First-principles data

[r2SCAN meta-GGA] trigonal NiPtGe₃ in P-3m1, (0001) facet (remark: on (0001), next to Ge): barrier to splitting gaseous H2S in r2SCAN = 0.11 eV, barrier to splitting adsorbed H2S in r2SCAN = 0.30 eV, transition-state energy for splitting H2S in r2SCAN = 0.11 eV, energy of H2S's fragments side by side in r2SCAN = -0.92 eV